Task: estimate the transition-state theory on optB88-vdW//r²SCAN+rVV10 (no better than guessing on published processes) result for the initial uptake of tris(dimethylamino)silane with no inhibitor on bare W(110) as against amorphous SiO2 with 4.1 × 10¹⁴ OH/cm² (precursor at 10 Pa) (remark: r2SCAN+rVV10 missed its lab check on sticking probabilities; first steps on ideal surfaces, not a film's selectivity; one patch of a glass that a learned potential made; the slab has a lower form; this approach missed its lab check on selectivity; uptake on W(110) may be too high).
Answer: log10(R_W(110)/R_SiO2) for uptake at 150 °C 0.2, log10(R_W(110)/R_SiO2) for uptake at 250 °C 1.2 and log10(R_W(110)/R_SiO2) for uptake at 350 °C 2.2